Simulation summary

crystal; space group; case; theory; remark; net spin moment of the cell [μB]; largest spin moment on one atom [μB]
CuCd2GaS4; Cm; neutral antisite cadmium on the gallium sublattice (Cd_Ga), 32-site supercell; mTASK; doubtful; 0.321; 0.108
Ba2LaTaO6; R-3; calcium substitutional on tantalum (Ca_Ta), substituted fraction x = 1/4; MS1; -; 3; 0.381